First-principles data

When a neutral Zn atom on Al's site in pristine AlN(11-20) (calculated in a cell of 1.07 square nanometers) is calculated with HSE06-D3(BJ)//r²SCAN+rVV10 (remark: r2SCAN+rVV10 missed its lab check; its electronic state is in doubt), the segregation energy from the fifth atomic layer to the top atomic layer, negative if favourable is -1.27 eV, the segregation energy from the fifth atomic layer to the second atomic layer (negative if favourable) is -0.35 eV, the segregation energy, L5 → L3, negative if favored is -0.16 eV and the segregation energy from the fifth atomic layer to the fourth atomic layer (negative if favourable) is -0.14 eV. When a neutral Sb atom on N's site in clean GaN(11-20) (1.14 nm² cell) is calculated with HSE06-D3(BJ)//r²SCAN+rVV10 (remark: r2SCAN+rVV10 missed its lab check), the segregation energy from the fifth atomic layer to the top atomic layer (negative if favourable) is -5.72 eV and the segregation energy from layer 5 to layer 4, negative if favorable is -0.13 eV.